First-principles data

[r2SCAN on HSE06 geometries] tetragonal SrTiO3 (I4/mcm), Mn on Ti's site, charge -1, spin 2, about C1 symmetry, nucleus: Ti with 6 O at 1.80 to 2.05 Å, 3.89 Å from the atom with the most spin (remark: some of the distortion may be the host's own): site spin magnetisation (Voronoi-cell integration) = 0.034 electrons